Calculated properties

L12 TiPd3
functional: DFT-LDA
bulk modulus: 229 GPa

PdAuSn8 [C222, orthorhombic]
functional: DFT (PBE)
bulk modulus: 52 GPa

SrB6 [Pm-3m, cubic], on the lattice of LaB6
functional: DFT (PBEsol)
bulk modulus: 172 GPa

Sn4S2SeTe [C2/m]
functional: MACE-MPA-0 (machine-learned potential)
bulk modulus: 47 GPa

CaHfS3 [P3m1, trigonal]
functional: DFT (PBEsol)
bulk modulus: 72 GPa

PdIrSi [P-62m, hexagonal]
functional: PET-OMat-S (machine-learned potential)
bulk modulus: 211 GPa

SiGe [Pmma, orthorhombic]
functional: PET-OMat-S (machine-learned potential)
bulk modulus: 72 GPa

ScAlO3 [R3m, rhombohedral]
functional: DFT (PBE)
bulk modulus: 193 GPa
experiment: ScAlO3 (orthorhombic perovskite, Pnma): bulk modulus 232 GPa (298 K)

Al2AsSb [P-4m2, tetragonal]
functional: DFT-LDA
bulk modulus: 64 GPa

cubic Laves phase ThMg2
functional: r2SCAN meta-GGA
bulk modulus: 52 GPa

YSc4InN6 [C2, monoclinic]
functional: DFT (PBE)
bulk modulus: 182 GPa

Al4PAs2Sb [Pm]
functional: DFT (PBE)
bulk modulus: 65 GPa

Pt2Co3Ni3 [P4mm, tetragonal]
functional: SevenNet-l3i5 (machine-learned potential)
bulk modulus: 240 GPa

Al2NP [R3m, rhombohedral]
functional: PBE+D3
bulk modulus: 113 GPa

Ba3S2Se [P-6m2]
functional: SCAN
bulk modulus: 43 GPa

wurtzite AlSb [P63mc, hexagonal], on the lattice of GaSb
functional: DFT (PBEsol)
bulk modulus: 61 GPa
experiment: unstrained AlSb (F-43m): bulk modulus 59.3 GPa (single crystal, 300 K)